Simulation summary

Heusler Ag2InLi, neutral Li vacancy defect (Vac_{Li}), supercell of 32 atoms by DFT (PBEsol) (remark: doubtful) → density of states N(E) averaged over approximately E_F ± 0.4 eV 0.302 states/eV per atom
BPTa2 (space group R-3m, #166) by SevenNet-l3i5 (machine-learned potential) → G_VRH 69.14 GPa, E_VRH 185.3 GPa, C11 284.4 GPa, C12 118.7 GPa, C13 173.7 GPa, C33 234.0 GPa
CClGa (space group P-3m1, #164) by DFT-LDA → density of states N(E) averaged over approximately E_F ± 0.4 eV 0.129 states/eV per atom
(11-20)-oriented Cu2IN2Sc surface (space group P-6m2, #187), 6.5 Å thick film by DFT-LDA (remark: doubtful: it includes the strain energy of another functional's geometry) → surface energy 0.74 J/m²
S4VW (space group C2/m, #12), 2D slab, layer number N = 1 by PBE+D3(BJ) → heat of formation -0.86 eV per atom
(010)-oriented Ba2LaNbO6 surface (space group C2/m, #12), 6.1 Å thick film by WC → electron affinity χ 1.58 eV
MoSSe (space group P-3m1, #164), 2D slab, 5 monolayers by PBE0@PBE (remark: doubtful) → electron affinity χ 3.92 eV
Ag3LiO2 (space group Ibam, #72), neutral O vacancy defect (Vac_{O}), supercell of 24 atoms by DFT (PBE) → mean radial displacement of the defect's first coordination shell (positive outward) 0.008 Å, maximum host-atom displacement Δr_max 0.327 Å